- corundum (Al2O3), Cl-vacancy pair (Cl_O–Va_Al), charge +1, spin 1/2, about C1 symmetry, nucleus: Al with 6 O at 1.82 to 2.01 Å, 1.88 Å from the atom with the most spin: r2SCAN on HSE06 geometries (remark: the ground state is unsure; the isotropic part lacks core polarization) isotropic ²⁷Al HFCC -14.4 MHz, ²⁷Al dipolar hyperfine coupling b (A∥ = a_iso + 2b) 1.32 MHz
- clean (-111)-oriented monoclinic ZrO2 surface, B atom (in B2H6; bonded to 4 H, and to Zr of the surface) of reacted B2H6 (rearranged), coverage 0.75 per nm²: r2SCAN ΔSCF on r2SCAN+rVV10 geometries (remark: not checked against measurements; other products may be lower) B 1s binding energy shift relative to B bonded to 4 H and B in gas-phase B2H6 -3.41 eV, initial-state B 1s binding energy shift with respect to B bound to 4 H and another B in gaseous B2H6 -1.21 eV, final-state contribution to the B 1s core-level shift relative to B bonded to 4 H and B in gas-phase B2H6 -2.20 eV
- indium zinc oxide (amorphous, 5 In per 1 Zn), O atom (bonded to 3 In and 1 Zn; 3.20 Å from the defect) at an O vacancy holding one H (charge +1; as H on metal; the missing O was bonded to 4 In; nearest metals In at 2.0 Å, In at 2.2 Å, In at 2.8 Å, In at 3.0 Å and In at 3.6 Å): LAK on r2SCAN geometries (remark: such values missed their lab check; a learned potential made the glass; the sign means little, as η is near 1) NQCC C_Q for ¹⁷O -2.46 MHz
- InGaZnO4 in a low-density amorphous state at 5.24 g/cm³, O atom (bonded to 3 In and 1 Zn at 2.08 to 2.27 Å), defect-free, quenched sample 6: HSE06 on r2SCAN geometries (remark: such values missed their lab check; a learned potential made the glass) NQCC C_Q for ¹⁷O -2.24 MHz
- low-cristobalite SiO2 (101) facet terminated by single silanols at 4.9/nm², C atom (in C3H10HfNO2; bonded to 3 H and N) of the adsorbed product of the step O-Hf(NEtMe)2(OH)* + H2O → O-Hf(NEtMe)(OH)2* + HNEtMe (earlier: Hf(NEtMe)4 binds at O-H and loses NEtMe as HNEtMe, then H2O replaces the grafted group's NEtMe with OH, releasing HNEtMe), coverage 0.61 per nm²: r2SCAN+rVV10 (remark: the product may have lower forms) internuclear distance of the carbon-hydrogen bond 1.10 angstrom, internuclear distance of the carbon-nitrogen bond 1.46 angstrom, Δz above the uppermost heavy atom of the adsorbate-free surface 2.7 angstrom
- gaseous Me-amd, name: the neutral radical of the N,N'-dimethylacetamidinato ligand: B2GP-PLYP-D3(BJ)//ωB97X-D3(BJ) (remark: not checked against measurements) IP_vert 8.93 eV, adiabatic ionisation energy to the rearranged cation 8.09 eV, vertical electron affinity (VEA) 1.58 eV, vertical detachment energy (VDE) of the anion 1.91 eV
- Ag⁻ formation from gaseous Ag(O2CH) by electron attachment with loss of neutral O2CH: CCSD(T)//ωB97X-D3(BJ) (remark: not checked against measurements) thermodynamic threshold (T = 0 K) 1.95 eV
- electron-attachment-induced cleavage of vapor-phase YI3 into neutral YI2 and the atomic iodine anion: r2SCAN-D4//ωB97X-D3(BJ) (remark: not checked against measurements) thermodynamic threshold (T = 0 K) 0.93 eV
- fluorinated monoclinic HfO2(-111), with 18.3 F per nm², ligand transfer F* + SiCl4 → Cl* + SiFCl3, which hands Cl to a top Hf atom (originally bonded to 5 F and 3 O; already with 1 Cl in place of as many F), 1.31 nm² cell: r2SCAN+rVV10 (remark: the starting surface has a lower form; the surface is metastable, as it has a lower form) ΔZPE of activation from the adsorbed state 0.01 eV, zero-point energy correction to the transition-state energy, relative to the separated reactants 0.02 eV, zero-point correction to the adsorption energy before reaction 0.01 eV, zero-point vibrational energy correction to the overall reaction energy, separated reactants to separated products 0.01 eV
- HfCl4 adsorbed on Si(111), with one CH3 on each top Si atom, coverage 0.87 per nm², intact: r2SCAN+rVV10 net atoms-in-molecules (Bader) charge on the adsorbate 0.00 e, change in vacuum level on adsorption 0.10 eV
- GaN(10-10), with one NH2 on each top Ga and one H on each top N, reaction N-H* + GaMe3 → N-GaMe2* + CH4 (first ligand exchange), 0.99 nm² cell: r2SCAN+rVV10 zero-point vibrational energy (ZPVE) correction to the barrier height, measured from the adsorbed state -0.14 eV, zero-point energy correction to the transition-state energy relative to the separated reactants -0.07 eV, zero-point energy correction to the adsorption energy before reaction 0.07 eV, zero-point vibrational energy (ZPVE) correction to the reaction energy between separated reactants and separated products -0.01 eV
- gas-phase oxidative addition of H2O to PtCl2(CO)2 to form PtH(OH)Cl2(CO)2: ωB97X-D3(BJ) reaction entropy change ΔS at 298 K and a pressure of 1 bar -133.5 J/(mol K), zero-point energy correction to the reaction enthalpy 3.1 kJ/mol